Ir(CH₂CHCH₂)(CO)₃* + H* → Ir(CO)₃* + CH₃CHCH₂* on Ir(211) (5.5 H/nm² precoverage), periodic surface cell of 1.82 square nanometres; optB88-vdW//rev-vdW-DF2 (remark: the same calculation in rev-vdW-DF2 missed its lab check on clean surfaces' barriers; an adsorbed state may be short-lived; it may split as it lands; only an estimate, as no saddle converged); activation barrier from the separately adsorbed reactants 0.59 eV
step in which adsorbed CH₃C(O)CHCCCH and adsorbed O react to give adsorbed CH₂C(O)CHCCCH and adsorbed OH on Rh(100); RPBE//rev-vdW-DF2; activation barrier from the separately adsorbed reactants 0.97 eV